Simulation summary

Calculations on the reaction [C3H5O]* + HfCl4 → Cl* + [C3H5O]HfCl3 at a full inhibitor layer of acetone (bound by acetone → C3H5O* + ½ H2; 4.7 per nm²) on bare W(110) (1.48 nm² cell) with r2SCAN+rVV10 (remark: not checked against measurements; the top may be a constrained point on the way into the layer) yield an E_TS relative to the separated reactants of -0.45 eV.

Calculations on the reaction [C7H17NO2Si]H* + Hf(NMe2)4 → [C7H17NO2Si]Hf(NMe2)3* + HNMe2 (Hf(NMe2)4 = tetrakis(dimethylamido)hafnium) at a full inhibitor layer of (3-aminopropyl)triethoxysilane (bound by APTES + H* → SiC7H18NO2* + C2H6O; 1.7 per nm²) on amorphous HfO2 with 6.7 OH per nm² (1.19 nm² cell) with HSE06-D3(BJ)//r2SCAN+rVV10 (remark: not checked against measurements; one patch of a glass that a learned potential made) yield an E_TS relative to the separated reactants of -0.11 eV, a ΔE‡ (from the adsorbed state) of 0.85 eV, a reaction energy from the separated reactants to the adsorbed products of -0.73 eV and an overall energy change of reaction from isolated reactants to isolated products of -0.34 eV.

With optB88-vdW//r2SCAN+rVV10, we obtain for the reaction Ru(EtCp)(dmpd) → Ru(dmpd)* + EtCp* (Ru(EtCp)(dmpd) = (2,4-dimethylpentadienyl)(ethylcyclopentadienyl)ruthenium) at a full inhibitor layer of aniline (bound by aniline → C6H6N* + ½ H2; 5.4 per nm²) on bare Cu(111) (1.48 nm² cell) (remark: not checked against measurements; a surface atom is drawn up, over an unknown barrier; from a constrained structure, not a true saddle) an E_TS relative to the separated reactants of 2.35 eV, a ΔE‡ (from the adsorbed state) of 3.01 eV and an increase in TS energy caused by the inhibitor, relative to the uninhibited surface, each at its best site of 2.01 eV.

Calculations on the reaction [C4H10Si]H* + MoCl5 → [C4H10Si]MoCl4* + HCl at a full inhibitor layer of butylsilane (bound by SiH3(nBu) → SiC4H11* + ½ H2; 5.6 per nm²), less one molecule per cell, on clean TiN (100) facet (1.78 nm² cell) with optB88-vdW//r2SCAN+rVV10 (remark: not checked against measurements; a lower path may exist; from a constrained structure, not a true saddle; other bonds change too; the true top may be higher) yield an E_TS relative to the separated reactants of 2.21 eV.